DFT results

compound  space group  system  method  remark  result
PbCdSSe  No. 160  -  DFT-PBE  -  hole mass (harmonic mean over directions) 0.552 m_e
CdPbO2  -  two-dimensional crystal, in-plane strain: -1%, biaxial  PBE+D3  -  hole mass (harmonic mean over directions) 0.636 m_e; energy relative to the unstrained cell 1.628 meV/atom; mean in-plane stress, positive in tension -0.574 N/m
NaAgCl2  No. 156  -  DFT (LDA)  -  hole mass (harmonic mean over directions) 1.313 m_e
WO3  No. 63  +4.5% [001]/[100] shear strain  DFT (r2SCAN)  doubtful  hole mass (harmonic mean over directions) 1.568 m_e
elpasolite Cs2NaLuCl6  Fm-3m  -  DFT (r2SCAN)  doubtful  hole mass (harmonic mean over directions) 1.765 m_e
InAl2N3  P63mc  -  DFT-PBE  -  hole mass (harmonic mean over directions) 0.720 m_e
BiInGa2O6  No. 146  -  optB88-vdW  -  hole mass (harmonic mean over directions) 1.845 m_e
Cd6ZnSTe6  No. 8  under biaxial strain of +1% in the (100) plane  DFT-PBEsol  -  hole mass (harmonic mean over directions) 0.151 m_e; energy relative to the unstrained cell 1.272 meV/atom; mean in-plane stress, positive in tension 0.749 GPa
YIn2AlO6  No. 146  uniaxial strain ε = +0.8% along [0001]  DFT (r2SCAN)  doubtful  hole mass (harmonic mean over directions) 2.609 m_e
ordered Sc0.5Al0.5N  No. 187  -  DFT-PBE  -  hole mass (harmonic mean over directions) 0.372 m_e
ordered Ge0.2Si0.8C  No. 8  at a pressure of 4 GPa  DFT-PBE  -  hole mass (harmonic mean over directions) 0.473 m_e
Sc4Ga3BN8  No. 6  -  DFT-PBEsol  -  hole mass (harmonic mean over directions) 2.553 m_e
Al3GaO6  Cm  -3% biaxial strain in the (010) plane  DFT-PBEsol  doubtful  hole mass (harmonic mean over directions) 3.924 m_e
LiBaLaTeO6  No. 216  at a pressure of 8 GPa  DFT (r2SCAN)  doubtful  hole mass (harmonic mean over directions) 1.255 m_e
ordered Hf0.75Zr0.25S2  No. 12  uniaxial strain ε = +3% along [001]  PBE+D3(BJ)  -  hole mass (harmonic mean over directions) 0.664 m_e; energy relative to the unstrained cell 7.815 meV/atom; uniaxial stress, positive in tension 3.912 GPa
LuAl3O6  R3  +0.75% biaxial strain in the (11-20) plane  DFT-PBE  doubtful  hole mass (harmonic mean over directions) 2.424 m_e
Ba2AlTaO6  No. 123  -  DFT-PBEsol  doubtful  hole mass (harmonic mean over directions) 1.353 m_e
RbAgIn2Br8  No. 2  -  DFT (r2SCAN)  doubtful  hole mass (harmonic mean over directions) 1.769 m_e
ordered W0.25Mo0.75O3  No. 6  -  DFT-PBEsol  -  hole mass (harmonic mean over directions) 1.717 m_e
PbCdF4  No. 123  uniaxial strain ε = +3% along [110]  DFT-PBE  -  hole mass (harmonic mean over directions) 2.401 m_e; energy relative to the unstrained cell 3.680 meV/atom; uniaxial stress, positive in tension 2.762 GPa
S  No. 152  -  revPBE+D3  -  hole mass (harmonic mean over directions) 0.996 m_e
GaAlS3  R-3c  -  DFT-PBEsol  -  hole mass (harmonic mean over directions) 0.352 m_e
ordered Cd0.5Zn0.5Ga2O4  No. 216  under biaxial strain of -1.2% in the (110) plane  DFT (LDA)  doubtful  hole mass (harmonic mean over directions) 1.866 m_e
ordered Mg0.125Hg0.375Zn0.5S  No. 6  uniaxial strain ε = +1.5% along [100]  DFT (LDA)  -  hole mass (harmonic mean over directions) 0.261 m_e
ordered Ba0.5Ca0.5TiO3  No. 123  uniaxial strain ε = +2% along [001]  PW91  doubtful  hole mass (harmonic mean over directions) 1.176 m_e
SrMgO2  No. 62  -  PBE+D4  doubtful  hole mass (harmonic mean over directions) 1.652 m_e
ordered Mg0.75Hg0.25S0.25Te0.75  No. 25  uniaxial strain ε = -0.5% along [100]  DFT-PBEsol  -  hole mass (harmonic mean over directions) 0.310 m_e; energy relative to the unstrained cell 0.090 meV/atom; uniaxial stress, positive in tension -0.185 GPa
ScB2N3  Amm2  -  rev-vdW-DF2  -  hole mass (harmonic mean over directions) 0.900 m_e
Mg2MnSe3  C2/m  -  DFT-PBEsol  -  hole mass (harmonic mean over directions) 0.499 m_e; largest spin moment on one atom 4.206 μB
ordered WS0.5Se0.5Te  No. 156  under biaxial strain of +1.5% in the (0001) plane  r2SCAN+D3(BJ)  -  hole mass (harmonic mean over directions) 0.704 m_e; energy relative to the unstrained cell 6.172 meV/atom; mean in-plane stress, positive in tension 2.962 GPa
ordered SrHf0.5Ti0.5O3  No. 123  uniaxial strain ε = +1.5% along [100]  DFT-PBE  -  hole mass (harmonic mean over directions) 1.262 m_e
HfNiGe  No. 216  -  WC  -  hole mass (harmonic mean over directions) 0.533 m_e